First-principles data

Within HSE06 on r2SCAN geometries, a Zn atom (neighbours O at 1.95, 1.99, 2.03 and 2.05 Å; nearest metal Zn at 2.94 Å; 2.12 Å from the defect) at an O vacancy (charge +2; the missing O was bonded to 1 In and 4 Zn; nearest metals Zn at 2.0 Å, Zn at 2.1 Å, Zn at 2.3 Å, In at 2.4 Å and Zn at 3.0 Å) in amorphous oxide of In and Zn in the atomic ratio 1:3 (remark: such values missed their lab check; a learned potential made the glass; includes a lasting rearrangement of the glass) is found to have a C_Q(⁶⁷Zn) of 23.4 MHz and an electric field gradient asymmetry parameter of 0.53.
A Zn atom (bonded to 4 O; 2.70 Å from the defect) at an O vacancy (charge +2; the missing O was bonded to 2 Ga and 1 Zn; nearest metals Ga at 2.0 Å, Zn at 2.1 Å, Zn at 2.7 Å, Ga at 3.2 Å and Ga at 3.2 Å) in amorphous phase of In-Ga-Zn-O with 2:3:1 cation stoichiometry was studied in LAK on r2SCAN geometries (remark: such values missed their lab check; a learned potential made the glass; includes a lasting rearrangement of the glass), where its C_Q(⁶⁷Zn) equals 29.7 MHz.
A Zn atom (bonded to 4 O; 3.88 Å from the defect) at interstitial H (charge -1; as H on metal; nearest metals In at 1.8 Å, Zn at 1.9 Å, Zn at 2.1 Å, In at 2.9 Å and In at 2.9 Å) in amorphous In-Zn oxide (In:Zn = 1:2) was studied in r2SCAN (remark: such values missed their lab check; a learned potential made the glass; usually not the lowest form at this charge), where its C_Q(⁶⁷Zn) equals 22.1 MHz and its electric field gradient asymmetry parameter equals 0.36.
A Zn atom (bonded to 5 O; 3.65 Å from the defect) at an O vacancy (charge +2; the missing O was bonded to 2 Ga and 1 Zn; nearest metals Ga at 2.0 Å, Ga at 2.3 Å, Zn at 2.5 Å, Ga at 3.1 Å and Ga at 3.4 Å) in amorphous oxide of Ga and Zn in the atomic ratio 2:1 was studied in r2SCAN (remark: such values missed their lab check; a learned potential made the glass; includes a lasting rearrangement of the glass; the sign means little, as η is near 1), where its C_Q(⁶⁷Zn) equals -23.0 MHz and its electric field gradient asymmetry parameter equals 0.93.
A Zn atom (bonded to 5 O; to 4 O without the defect; 2.66 Å from the defect) at interstitial H (charge -1; as a hydroxyl; nearest metals Zn at 2.5 Å, Ga at 2.6 Å, Ga at 2.6 Å, Zn at 2.7 Å and Zn at 2.9 Å) in amorphous oxide of Ga and Zn in the atomic ratio 1:1 was studied in LAK on r2SCAN geometries (remark: such values missed their lab check; a learned potential made the glass; metals trap two of the electrons), where its C_Q(⁶⁷Zn) equals 20.3 MHz.
Within r2SCAN, a Zn atom (bonded to 4 O at 1.94 to 2.16 Å) in amorphous In-Zn oxide (In:Zn = 2:1) (defect-free, quenched sample 7) (remark: such values missed their lab check; a learned potential made the glass) is found to have a C_Q(⁶⁷Zn) of 24.4 MHz and an electric field gradient asymmetry parameter of 0.62.
A Zn atom (neighbours O at 1.87, 1.90 and 2.17 Å; H at 1.62 Å; nearest metal Zn at 2.95 Å; 1.62 Å from the defect) at an O vacancy holding one H (charge +1; as H on metal; the missing O was bonded to 1 Ga and 2 Zn; nearest metals Zn at 1.7 Å, Zn at 1.8 Å, Ga at 2.9 Å, Zn at 3.0 Å and Zn at 3.5 Å) in amorphous oxide of Ga and Zn in the atomic ratio 1:5 was studied in r2SCAN (remark: such values missed their lab check; a learned potential made the glass), where its C_Q(⁶⁷Zn) equals 32.1 MHz and its electric field gradient asymmetry parameter equals 0.44.
A Zn atom (bonded to 4 O; 3.87 Å from the defect) at interstitial H (charge +1; as a hydroxyl; nearest metals Zn at 2.5 Å, Zn at 2.5 Å, In at 2.6 Å, Zn at 2.9 Å and Zn at 2.9 Å) in amorphous oxide of In and Zn in the atomic ratio 1:1 was studied in LAK on r2SCAN geometries (remark: such values missed their lab check; a learned potential made the glass), where its C_Q(⁶⁷Zn) equals 26.7 MHz.
Within LAK on r2SCAN geometries, a Zn atom (neighbours O at 1.91, 1.95, 2.12, 2.24 and 2.31 Å; nearest metal Zn at 2.67 Å; 3.49 Å from the defect) at an O vacancy (charge +2; the missing O was bonded to 3 In and 1 Zn; nearest metals In at 2.3 Å, In at 2.3 Å, In at 2.4 Å, Zn at 2.8 Å and Zn at 3.3 Å) in amorphous phase of In-Ga-Zn-O with 2:1:3 cation stoichiometry (remark: such values missed their lab check; a learned potential made the glass) is found to have a C_Q(⁶⁷Zn) of -16.2 MHz and an electric field gradient asymmetry parameter of 0.58.
A Zn atom (bonded to 4 O; 2.37 Å from the defect) at interstitial H (charge -1; as a hydroxyl; nearest metals Zn at 2.4 Å, Zn at 2.4 Å, Ga at 2.6 Å, In at 2.7 Å and Ga at 3.0 Å) in amorphous In-Ga-Zn oxide (In:Ga:Zn = 1:3:6) was studied in LAK on r2SCAN geometries (remark: such values missed their lab check; a learned potential made the glass; metals trap two of the electrons, and in HSE06 such forms are almost never as stable as charge +1; includes a lasting rearrangement of the glass), where its C_Q(⁶⁷Zn) equals 38.7 MHz.
Within LAK on r2SCAN geometries, a Zn atom (bonded to 4 O; 2.45 Å from the defect) at interstitial H (charge +1; as a hydroxyl; nearest metals Zn at 2.4 Å, Zn at 2.4 Å, In at 2.6 Å, Ga at 2.7 Å and In at 2.9 Å) in amorphous In-Ga-Zn oxide (In:Ga:Zn = 5:1:6) (remark: such values missed their lab check; a learned potential made the glass) is found to have a C_Q(⁶⁷Zn) of -15.4 MHz.
Within r2SCAN, a Zn atom (bonded to 4 O and 1 H; to 4 O without the defect; 2.11 Å from the defect) at interstitial H (charge -1; as H on metal; nearest metals Zn at 1.7 Å, Zn at 1.7 Å, Zn at 2.1 Å, Zn at 2.6 Å and In at 3.1 Å) in amorphous oxide of In and Zn in the atomic ratio 1:5 (remark: such values missed their lab check; a learned potential made the glass; usually not the lowest form at this charge) is found to have a C_Q(⁶⁷Zn) of 21.9 MHz and an electric field gradient asymmetry parameter of 0.55.